formula & symmetry & method & remark & K$_{2}$ThI$_{6}$–K$_{2}$ThBr$_{6}$ mixing energy (P$\bar{3}$1m endmembers as reference) [meV/atom] \\
\hline
ThK$_2$I$_2$Br$_4$ & C2/m & MS-B86bl & doubtful: it includes the strain energy of another functional's geometry & -2.914 \\